Computed values

MgZnSe2 in No. 31, in the unit cell of MgCdSe2; HSE; lowest optical phonon frequency at Γ (imaginary shown as negative) -29.12 cm^-1
MoRu in No. 187; optB88-vdW; lowest optical phonon frequency at Γ (imaginary shown as negative) 129.6 cm^-1